{"compound": "bixbyite In2O3", "space_group": "Ia-3", "system": "Ga on In's site next to Mo on In's site, charge +1, spin 1, on the In site with 6 O at a mean 2.18 Å and the In site with 6 O at a mean 2.19 Å, about C1 symmetry, nucleus: In with 6 O at 2.12 to 2.25 Å, 3.32 Å from the atom with the most spin", "method": "PBEsol on HSE06 geometries", "remark": "not a gapped ground state in this method", "NQCC of ¹¹⁵In [MHz]": 130, "atomic spin population (Voronoi partitioning) [electrons]": 0.015}
{"compound": "monoclinic Ga₂O₃", "system": "In substitutional on Ga neighboring a native O interstitial, charge -1, spin 1/2, on the Ga site with 6 O at a mean 2.00 Å, about C1 symmetry, nucleus: In with 7 O at 2.10 to 2.29 Å, part of the defect, 2.29 Å from the atom with the most spin", "method": "r2SCAN on HSE06 geometries", "remark": "this charge is never the stable one", "NQCC of ¹¹⁵In [MHz]": 125, "atomic spin population (Voronoi partitioning) [electrons]": -0.006}